Simulation summary

With SevenNet-0 (machine-learned potential), we obtain for Ti₄Pb₂O₉ClF [Cm, monoclinic] (remark: doubtful: the cell and its end members may not have kept one structure) an energy of mixing from Pb2Ti4O9F2 and Pb2Ti4O9Cl2 in the C2/m structure of 6.104 meV/atom.